At the RPBE//rev-vdW-DF2 level, dissociation of adsorbed MoOI3 into MoOI2* and I* on Si-terminated t-MoSi2(112) (tetragonal) (remark: the saddle has no imaginary mode on a rigid slab; the barrier may be too low, as DFT didn't follow the whole path) shows a forward barrier E_a,fwd, referenced to the adsorbed reactant of 0.24 eV.

At the RPBE//rev-vdW-DF2 level, the elementary step CH3N(CH3)CH2CNCH3* + * → CH3NCCH2* + N(CH3)2* on Si-terminated CoSi2(111) shows a forward barrier E_a,fwd, referenced to the adsorbed reactant of 0.72 eV.

According to r²SCAN+rVV10//rev-vdW-DF2, C–H bond cleavage in EtCpH* to give (EtCp)* and H* over Ru(10-15) (EtCpH: 1-ethylcyclopentadiene) (remark: the same calculation in rev-vdW-DF2 missed its lab check) has a forward barrier E_a,fwd, referenced to the adsorbed reactant of 0.57 eV and an E_TS relative to the gas-phase reactant of -2.89 eV.

According to RPBE//rev-vdW-DF2, the reaction Al(CH3)I* → AlI* + CH3* on Al-terminated Al3Ta(110) (remark: the saddle has no imaginary mode on a rigid slab; the surface itself rearranges) has a forward barrier E_a,fwd, referenced to the adsorbed reactant of 0.87 eV.

At the rev-vdW-DF2 level, NHN* → NH* + N* on Ni(111) (remark: this method missed its lab check) shows a forward barrier E_a,fwd, referenced to the adsorbed reactant of 0.63 eV.

At the optB88-vdW//rev-vdW-DF2 level, scission of surface-bound C2H5 into surface-bound CH3 and CH2 on Mo(321) (remark: the same calculation in rev-vdW-DF2 missed its lab check) shows a forward barrier E_a,fwd, referenced to the adsorbed reactant of 1.42 eV.

At the rev-vdW-DF2 level, SiH3SiH2* → SiH3* + SiH2* on the Si-terminated TiSi(210) surface (b < c < a) (remark: this method missed its lab check) shows a forward barrier E_a,fwd, referenced to the adsorbed reactant of 0.90 eV.

At the RPBE//rev-vdW-DF2 level, the reaction Ti(CH3)* → Ti(CH2)* + H* on Si-terminated C54-TiSi2(111) (remark: the barrier may be too low, as DFT didn't follow the whole path) shows a forward barrier E_a,fwd, referenced to the adsorbed reactant of 1.35 eV.